Calculated properties

optB88-vdW//rev-vdW-DF2 gives the reaction CHC(O)CHC(O)O* + O* → CC(O)CHC(O)O* + OH* on Rh(100) (remark: the same calculation in rev-vdW-DF2 missed its lab check) an activation energy Ea (reference: reactants adsorbed separately) of 1.11 eV.
HSE06//r²SCAN+rVV10 predicts that the reaction HF(g) → HF(surface, split or whole) on bixbyite-type Y₂O₃(111) prefluorinated with 3.1 F/nm² in bridge sites, after uptake of 2.1 HF/nm² (A = 1.94 nm² per surface cell) (remark: not checked against measurements) has a mean reaction energy between zero coverage and this coverage of -2.14 eV and an average ΔE of reaction over the coverage range from 1.0 per nm² to the present coverage of -2.08 eV.
HSE gives an As-for-Zn substitution (AsZn) in zinc oxide (ZnO) (total magnetic moment 0 μB for q = +3 and 1 μB for q = +2) (remark: one charge is never the lowest (negative U)) an ε(2+/3+) − Ev of 2.17 eV and an Ec − ε(2+/3+) of 0.38 eV.
HSE gives a Hg-for-Al substitution (HgAl) in aluminum nitride (AlN) (charge +1, spin 1, about Cs symmetry, nucleus: Al with 4 N at 1.87 to 1.89 Å, 1.89 Å from the atom with the most spin, mean of 2 alike) (remark: the sign means little, as η is near 1) an e²qQ/h of ²⁷Al of 3.71 MHz and an EFG asymmetry (Vxx − Vyy)/Vzz of 0.92.